According to r²SCAN+rVV10, BiCuVO6 [P2_1/m, monoclinic] has an average volume per atom of 12.7 Å³/atom.
According to r²SCAN+rVV10, In9C20F15 [P1, triclinic] (ISPIN = 1) has a density ρ of 4.17 g/cc, an atomisation energy per atom of 5.61 eV atom⁻¹ and a D(EF) of 0.013 per eV per atom.
According to DFT (r2SCAN), Li5NiN2 [P6/mmm, hexagonal] has a largest atomic magnetic moment of 0.73 μ_B, a magnetization of 0.14 T, a magnitude of the spin polarisation P at the Fermi energy of 97 % and a ferromagnetic stabilization energy relative to the lowest competing magnetic order of 7 meV per magnetic atom.
At the hybrid DFT (HSE06) level, TeS7 [P2_1/c, monoclinic] shows a calculated Eg^dir of 2.62 eV.
At the r²SCAN+U level, Li2Mn4FeAlO8 [Cc] shows a density ρ of 3.85 g/cc and a decomposition energy (negative if stable) of 21 meV/atom.
According to r²SCAN+rVV10, CuS2 [C2/m, monoclinic] has a calculated band gap of 0.00 eV. In experiments on CuS2 (pyrite, Pa-3), the band gap is 0 eV (a metal, no gap).
According to DFT (r2SCAN), ZnAl2Se4 [Imma, orthorhombic] has a formation energy of -0.85 eV atom⁻¹.
According to DFT (r2SCAN), the (103) face of MoSi [P4/nmm, tetragonal] has a vacuum work function of 4.46 eV.
At the DFT (r2SCAN) level, YCu3O6 [C2/c, monoclinic] shows a density ρ of 5.52 g/cc and an atomisation energy per atom of 4.71 eV atom⁻¹.
At the DFT (r2SCAN) level, InGaTiO5 [Pnma, orthorhombic] shows a density ρ of 5.85 g/cc and an atomisation energy per atom of 5.40 eV atom⁻¹.
According to r²SCAN+rVV10, GeSbBr8 [C2, monoclinic] (ISPIN = 1) has a formation energy of -0.55 eV atom⁻¹.
At the PET-MAD, harmonic, on a structure that the potential relaxed and DFT didn't level, Mo4Te3 [P2_1/m, monoclinic] shows a lowest Γ-point optical phonon frequency from a machine-learned potential (negative if imaginary) of 2 cm-1, a maximum phonon frequency at Γ from a machine-learned interatomic potential (no NAC) of 259 cm-1, a lowest cell-doubling zone-boundary phonon frequency (MLIP, imaginary modes shown as negative) of 1 cm-1, a largest imaginary phonon frequency from a machine-learning potential (given as negative, 0 if none) of 0 cm-1, a phonon ω_max (MLIP) of 262 cm-1 and a mean phonon frequency ⟨ω⟩ (MLIP) of 128 cm-1.
At the DFT (r2SCAN) level, FeSn2Ge [P-3m1] shows a magnetic moment per atom of 0.00 μ_B/atom.
According to r²SCAN+U, CoFeInO4 [R3m, rhombohedral] has a shear modulus of 57 GPa and a modulus of elasticity of 153 GPa.
At the DFT (r2SCAN) level, Rh(BF4)F2 [I4/mcm] shows a density ρ of 3.81 g/cc, a decomposition energy (negative if stable) of 234 meV/atom, an atomisation energy per atom of 4.28 eV atom⁻¹ and a D(EF) of 0.11 per eV per atom.
According to r²SCAN+rVV10, Mo2SiO7 [P4/mbm, tetragonal] has a density ρ of 4.64 g/cc, a decomposition energy (negative if stable) of 309 meV/atom, an atomisation energy per atom of 5.78 eV atom⁻¹ and a D(EF) of 0.25 per eV per atom.
According to r²SCANh, MgBe3C2 [P63mc] has a formation energy of -0.02 eV atom⁻¹.
According to r²SCAN+U, SrAcFeReO6 [P4/mmm] has an incompressibility of 178 GPa.
At the DFT (r2SCAN) level, Ba3Ir2O9 [P6_3/mmc, hexagonal] shows a shear modulus of 36 GPa and a modulus of elasticity of 94 GPa.
According to DFT (r2SCAN), L12 FeNi3 has a formation energy of -0.13 eV atom⁻¹.
According to hybrid DFT (HSE06), Cs4RbAu4 [I4/m, tetragonal] has a calculated band gap of 0.00 eV.
According to r²SCAN+rVV10, the (100) face of TiTe3 [P2_1/m, monoclinic] has an E_surf of 0.26 J m-2.
At the DFT (r2SCAN) level, monoclinic CoGe [C2/m, monoclinic] (ISPIN = 1) shows a formation energy of -0.05 eV atom⁻¹.
At the r²SCAN+U level, Ag2HfVO5 [P-1, triclinic] shows an average volume per atom of 16.4 Å³/atom.
According to r²SCAN+rVV10, CuAsF5 [Cc, monoclinic] has a density ρ of 4.21 g/cc, a decomposition energy (negative if stable) of 74 meV/atom and an atomisation energy per atom of 3.69 eV atom⁻¹.
At the hybrid DFT (HSE06) level, Ti7Tc3O20 [I41md] shows a HSE06 mean altermagnetic band splitting of 0.125 eV.
At the r²SCAN+rVV10 level, Sb3Te7 [I4/mmm, tetragonal] shows a density ρ of 6.24 g/cc, a decomposition energy (negative if stable) of 187 meV/atom, an atomisation energy per atom of 2.50 eV atom⁻¹ and a D(EF) of 0.52 per eV per atom.
At the DFT (r2SCAN) level, Y2Pt3Ge3 [Im-3m, cubic] shows an average volume per atom of 19.8 Å³/atom.
At the HSE06+D3 level, Tl10Se4S [P4/n, tetragonal] shows a calculated band gap of 0.36 eV.
At the r²SCAN+rVV10 level, Sn2Sb2O5 [P2/m, monoclinic] shows an average volume per atom of 15.7 Å³/atom.
According to DFT (r2SCAN), Ba2Ir2S5 [P1, triclinic] has a magnetic moment per atom of 0.00 μ_B/atom.
According to DFT (r2SCAN), V2ZnSi3 [C2] has a formation energy of -0.36 eV atom⁻¹.